DFT results

formula	symmetry	system	method	remark	formation energy [eV]
Au$_2$BaSe$_4$Si	I222, orthorhombic	neutral Si-on-Au antisite ($\mathrm{Si_{Au}}$), 32-atom cell, from the pure elements	SevenNet-0 (machine-learned potential)	-	0.90
La8P4S3	C2/m	neutral La vacancy (next to 3 P and 3 S), 30-atom cell, from the pure elements	HSE06	doubtful: it includes the strain energy of another functional's geometry	4.34
Ag$_4$Al$_3$	R3, rhombohedral	neutral H at an interstitial site ($\mathrm{H_{i}}$), 28-atom cell, Ag-rich	PBEsol	-	0.68
trigonal Al9CuMoW	P312	neutral Al-site vacancy (VAl) (site 1 of 4), 36-atom cell, from the pure elements	r2SCAN	-	2.01
ordered Hf$_{0.8}$Zr$_{0.2}$S$_{1.8}$Te$_{0.2}$	P3m1, trigonal	neutral S-site vacancy ($\mathrm{V_{S}}$) (site 5 of 9), 45-atom cell, from the pure elements	PET-OMat-S (machine-learned potential)	doubtful: it includes the strain energy of another functional's geometry	3.41
Cd$_5$S$_6$Zn	Pm, monoclinic	neutral Cd-site vacancy ($\mathrm{V_{Cd}}$) (site 5 of 5), 24-atom cell, from the pure elements	BEEF-vdW	doubtful: it includes the strain energy of another functional's geometry	3.68
MgCd3Hg4Te8	Pm	neutral Te vacancy (site 6 of 8), 32-atom cell, from the pure elements	MACE-MPA-0 (machine-learned potential)	-	1.83
In2BPAs2	Imm2	neutral As-on-P antisite, 30-atom cell, from the pure elements	r2SCAN+SOC	doubtful: it includes the strain energy of another functional's geometry	-0.01
CrNb$_2$	I4/mmm, tetragonal	neutral O at an interstitial site ($\mathrm{O_{i}}$), 27-atom cell, Nb-rich	HSE06	doubtful: it includes the strain energy of another functional's geometry	-2.17
Al$_3$GeIrSnY$_3$	P3, trigonal	neutral Ir-on-Al antisite ($\mathrm{Ir_{Al}}$), 27-atom cell, from the pure elements	BEEF-vdW	doubtful: it includes the strain energy of another functional's geometry	0.23
Br$_6$GeRbSb	P312, trigonal	neutral native Rb interstitial ($\mathrm{Rb_{i}}$), 27-atom cell, from the pure elements	PBEsol	doubtful: the cell's symmetry or starting geometry may have kept it from a lower structure	-1.00
Al$_2$CuHf$_2$Ni$_3$	P3m1, trigonal	neutral native Ni interstitial ($\mathrm{Ni_{i}}$), 32-atom cell, from the pure elements	LDA	doubtful: it includes the strain energy of another functional's geometry	-0.21